PBEsol gives a (11-20) slab of Co3Ni (R-3m) (t_film = 7.3 Å) a work function of 4.49 eV. r2SCAN predicts that Mg13Ag2 (P-1) (remark: doubtful: the k-mesh, or the interpolation on it, may be too coarse) has a lattice constant a of 5.964 Å, a lattice constant b of 7.635 Å and a lattice constant c of 7.765 Å. r2SCAN predicts that a (11-20) slab of Ru2Co (P-6m2) (t_film = 7.9 Å) has a density of states within about 0.2 eV of the Fermi level of 1.046 states/eV per atom, a spin polarisation near the Fermi level of -3.86 % and a largest spin moment on one atom of 2.110 μB. vdW-DF-cx gives FePd2Ni6 (C2/m) a density of states within about 0.2 eV of the Fermi level of 1.178 states/eV per atom, a spin polarisation near the Fermi level of -71.43 % and a largest spin moment on one atom of 2.877 μB. PBEsol gives O substituting for N in Zr2TiMo3N6 (P312) (1 in 18) a density of states within about 0.4 eV of the Fermi level of 0.344 states/eV per atom. r2SCAN+D3(BJ) predicts that a two-dimensional crystal of MoReSe4 (Cm) (number of layers: 1) has a cleavage energy of 0.46 J/m². HSE06 predicts that Va_O (q = 0) (site 4 of 4) in YScGe2O7 (C2) (calculated in a cell of 33 atoms) has a calculated widest gap near the Fermi level of 4.530 eV and a calculated gap between filled and empty levels of 4.530 eV. r2SCAN gives BaPt2Ga2 (P4/nmm) a lattice constant a of 4.494 Å, a lattice constant c of 10.41 Å, a density of 10.53 g/cm³, a mean distance to the nearest neighbour of 2.745 Å and a shortest distance between two atoms of 2.563 Å. PBEsol gives H_i (q = 0) in monoclinic FeNbO4 (P2/c) (calculated in a cell of 24 atoms) a calculated gap between filled and empty levels of 0.022 eV. LDA predicts that a (110) slab of Ni2AgAl3 (P4/mmm) (t_film = 10.2 Å) (remark: doubtful: it includes the strain energy of another functional's geometry) has a surface energy of 1.77 J/m². LDA gives the (11-20) surface of In2O3 (R-3) (8.3 Å film) an ionization potential of 6.89 eV. Measurements on In2O3 (Ia-3) find an ionisation energy of 8.15 eV. HSE06 predicts that Sn_Si in HfWSi (Pnma) (on 1 of 8 sublattice sites) has a density of states within about 0.4 eV of the Fermi level of 0.315 states/eV per atom. HSEsol predicts that a (100) film of HfZrCoAs (about 10 Å thick (on the ordered crystal's own axes), with P for the outermost As) has a net moment of 0.09 μB per atom. r2SCAN predicts that Va_Sc (q = 0) in ScHf4N4 (I4/m) (calculated in a cell of 36 atoms) has a mean outward shift of the defect site's first shell of neighbours of 0.071 Å and a largest shift of a host atom of 0.072 Å. r2SCAN+SOC gives a (100) slab of AuCu2Zn (I4/mmm) (t_film = 3.8 Å) (remark: doubtful: the k-mesh, or the interpolation on it, may be too coarse) a density of states within about 0.2 eV of the Fermi level of 0.427 states/eV per atom. MS2 predicts that a neutral H interstitial in Mg14NbCu (P-6m2) (48-atom cell, from the pure elements) (remark: doubtful: it includes the strain energy of another functional's geometry) has a defect formation energy of -0.41 eV.